Computed values

ZrTiNbN3 (010) [Imm2, orthorhombic], 8.9 Å film | DFT (PBEsol) (remark: doubtful) | N(E) within ~0.2 eV of EF: 0.500 states/eV per atom